compound; space group; method; result
Sc2Nb4In3C3; C2/c; r2SCAN; "number of electrons in occupied 3d states per Sc atom 1.8; centroid of the occupied Sc 3d PDOS (EF = 0) -2.42 eV; number of electrons in occupied 4d states per Nb atom 4.1; centroid of the occupied Nb 4d PDOS (EF = 0) -3.02 eV; number of electrons in occupied 5s states per In atom 1.1; centroid of the occupied In 5s PDOS (EF = 0) -5.65 eV"
Y2MgVO6; P21/c; r²SCAN+U; energy separation to the next valence band of the same spin 0.00 eV